formula & space group & case & theory & result \\
\hline
zinc blende GaP & - & silver interstitial migration, charge state +1 & r²SCAN & migration energy E$_{m}$ for 3D transport 0.33 eV \\
LiSrBO$_{3}$ & No. 14 & (10-1) facet, LiO-terminated, with O beneath & r²SCAN & occupied surface-state level above the bulk VBM 0.18 eV; depth of empty surface states below the conduction band minimum 0.69 eV; scalar surface stress ½ Tr f (positive if tensile) 0.2 N/m \\